Q: What does r²SCAN+rVV10 give for the reaction [C6H5N]H* + HfCl4 → [C6H5N]HfCl3* + HCl at a full inhibitor layer of aniline (bound by aniline + NH2* → C6H6N* + NH3; 3.8 per nm²), less one molecule per cell, on aminated monoclinic HfO2(001), with 3.8 bridging NH2 and 3.8 bridging OH per nm² (1.06 nm² cell) (remark: not checked against measurements; from a constrained structure, not a true saddle; the slab has a lower form; the true top may be higher)?
A: The transition-state energy referenced to the reactants at infinite separation is -0.58 eV and the activation barrier from the adsorbed state is 1.39 eV.

Q: What does optB88-vdW//r²SCAN+rVV10 give for the reaction Ru(CO)3(dmbd·H)* + H2 → RuH(CO)3* + dmbd·H2 on TiN(111), with a full layer of O in the places of the next N, and H on one O in three, carrying the product of O-H* + Ru(dmbd)(CO)3 → O-Ru(CO)3(dmbd·H)* (cell footprint 0.93 nm²) (remark: not checked against measurements; a higher saddle may lie on the way; the reference surface relaxed to a lower form)?
A: The transition-state energy referenced to the reactants at infinite separation is 0.76 eV.

Q: What does ωB97M-V//r²SCAN+rVV10 give for the reaction O-H* + Co(iPr-amd)2 → O-Co(iPr-amd)* + HiPr-amd (Co(iPr-amd)2 = bis(N,N'-diisopropylacetamidinato)cobalt) at a full inhibitor layer of (dimethylamino)trimethylsilane (bound by SiMe3(NMe2) + H* → SiC3H9* + C2H7N; 2.8 per nm²), less one molecule per cell, on amorphous SiO2 with 4.1 OH per nm² (1.45 nm² cell) (remark: not checked against measurements; one patch of a glass that a learned potential made; the slab has a lower form)?
A: The transition-state energy referenced to the reactants at infinite separation is -0.61 eV, the activation barrier from the adsorbed state is 0.32 eV, the E$_{TS}$(inhibited) − E$_{TS}$(uninhibited), each at its best site is 0.36 eV, the adsorbed-product state energy with respect to the isolated reactants is -1.56 eV and the reaction energy including product desorption, relative to the separated reactants is -0.11 eV.

Task: estimate the rev-vdW-DF2//r²SCAN+rVV10 result for the reaction Ru(acac)2(CO)2 → Ru(acac)(CO)2* + acac* (Ru(acac)2(CO)2 = bis(acetylacetonato)dicarbonylruthenium) on clean copper (111) surface (cell footprint 1.48 nm²) (remark: r2SCAN+rVV10 missed its lab check on barriers; a higher saddle may lie on the way).
Answer: transition-state energy referenced to the reactants at infinite separation -0.90 eV

Q: What does r²SCAN+rVV10 give for the reaction HfCl4 → HfCl3* + Cl* at a full inhibitor layer of 1,3-diisopropylimidazol-2-ylidene (bound by IiPr → C9H15N2* + ½ H2; 1.9 per nm²), less one molecule per cell, on clean ruthenium (0001) surface (cell footprint 1.57 nm²) (remark: not checked against measurements)?
A: The transition-state energy referenced to the reactants at infinite separation is -3.15 eV, the activation barrier from the adsorbed state is 0.12 eV, the E$_{TS}$(inhibited) − E$_{TS}$(uninhibited), each at its best site is -0.33 eV and the adsorbed-product state energy with respect to the isolated reactants is -3.23 eV.

Q: What does rev-vdW-DF2//r²SCAN+rVV10 give for the reaction N-H* + MoCp2H2 → N-MoH(C5H5)2* + H2 (MoCp2H2 = bis(cyclopentadienyl)dihydridomolybdenum) at a full inhibitor layer of acetic acid (bound by AcOH + NH2* → C2H3O2* + NH3; 4.3 per nm²), less one molecule per cell, on amorphous Si$_3$N$_4$ surface with 4.3 NH$_2$ nm⁻² and 4.3 NH nm⁻² (cell footprint 1.16 nm²) (remark: not checked against measurements; a structure isn't fully relaxed; from a constrained structure, not a true saddle; its edge-sharing tetrahedra may be unusually reactive; one patch of a glass that a learned potential made; the slab has a lower form)?
A: The transition-state energy referenced to the reactants at infinite separation is 2.60 eV, the activation barrier from the adsorbed state is 3.36 eV and the E$_{TS}$(inhibited) − E$_{TS}$(uninhibited), each at its best site is 0.78 eV.

Q: What does r²SCAN+rVV10 give for the reaction Ru(EtCp)(dmpd) → Ru(EtCp)* + dmpd* (Ru(EtCp)(dmpd) = (2,4-dimethylpentadienyl)(ethylcyclopentadienyl)ruthenium) on clean platinum (111) surface (cell footprint 1.07 nm²) (remark: this method missed its lab check on barriers; a higher saddle may lie on the way; crowded by its periodic images; its electronic state is in doubt; the saddle may be that of another motion)?
A: The transition-state energy referenced to the reactants at infinite separation is -1.71 eV.

Q: What does rev-vdW-DF2//r²SCAN+rVV10 give for the reaction O-H* + MoO2Cl2 → O-MoO2Cl* + HCl on GaN(0001) slab in which three of every four top gallium atoms carry OH and the fourth carries H$_2$O (cell footprint 1.05 nm²) (remark: r2SCAN+rVV10 missed its lab check on barriers; a lower path may exist; other bonds change too; the polar slab has an unscreened field; the slab has a lower form)?
A: The transition-state energy referenced to the reactants at infinite separation is -0.12 eV.

Task: estimate the r²SCAN+rVV10 result for the reaction [C3H2N2]H* + HfCl4 → [C3H2N2]HfCl3* + HCl at a full inhibitor layer of imidazole (bound by imidazole → C3H3N2* + ½ H2; 6.1 per nm²) on clean tungsten (110) surface (cell footprint 1.48 nm²) (remark: not checked against measurements).
Answer: transition-state energy referenced to the reactants at infinite separation 0.84 eV, activation barrier from the adsorbed state 1.99 eV, adsorbed-product state energy with respect to the isolated reactants 0.63 eV and reaction energy including product desorption, relative to the separated reactants 0.95 eV

Q: What does rev-vdW-DF2//r²SCAN+rVV10 give for the reaction O-H* + Ru(EtCp)2 → O-Ru(EtCp)* + EtCpH (Ru(EtCp)2 = bis(ethylcyclopentadienyl)ruthenium) at a full inhibitor layer of pyridine (bound by pyridine → pyridine*; 1.9 per nm²), less one molecule per cell, on disordered RuO2 layer on Ru(0001), with 3.8 OH per nm² (a model of ruthenium's native oxide) (1.57 nm² cell) (remark: not checked against measurements; its electronic state is in doubt; one patch of a glass that a learned potential made)?
A: The transition-state energy referenced to the reactants at infinite separation is 0.67 eV, the activation barrier from the adsorbed state is 1.90 eV, the E$_{TS}$(inhibited) − E$_{TS}$(uninhibited), each at its best site is 0.21 eV, the adsorbed-product state energy with respect to the isolated reactants is 0.08 eV and the reaction energy including product desorption, relative to the separated reactants is 1.28 eV.

Task: estimate the optB88-vdW//r²SCAN+rVV10 result for the reaction SiMe2(NMe2)2 → SiMe2(NMe2)* + NMe2* (SiMe2(NMe2)2 = bis(dimethylamino)dimethylsilane) on wurtzite CoO(0001) with 5.7 bridging OH per nm² (a model of cobalt's native oxide) (1.40 nm² cell) (remark: r2SCAN+rVV10 missed its lab check on barriers; this method nearly closes the oxide's gap).
Answer: transition-state energy referenced to the reactants at infinite separation -0.26 eV

Task: estimate the optB88-vdW//r²SCAN+rVV10 result for the reaction Al(iBu)3 → Al(iBu)2* + iBu* (Al(iBu)3 = triisobutylaluminium) at a full inhibitor layer of aniline (bound by aniline → C6H6N* + ½ H2; 2.6 per nm²) on clean molybdenum (110) surface (cell footprint 1.54 nm²) (remark: not checked against measurements; from a constrained structure, not a true saddle).
Answer: transition-state energy referenced to the reactants at infinite separation 2.78 eV, activation barrier from the adsorbed state 4.10 eV and E$_{TS}$(inhibited) − E$_{TS}$(uninhibited), each at its best site 5.32 eV